Co2KSe3 [P21/m, No. 11] by r2SCANh → computed band gap 1.31 eV
BiCo5Y12(011) [Immm, No. 71] by r²SCAN → E_vac − EF 3.35 eV
MgLiAs [P4/nmm, No. 129] by AFQMC on cohesion (against r2SCAN+rVV10) → AFQMC correction to E_coh -0.12 eV per atom
Sc2GeTe4 [C2/m] by HSE → computed smallest valence-to-conduction band separation at the same k-point 1.24 eV, computed fundamental gap including spin–orbit effects 0.65 eV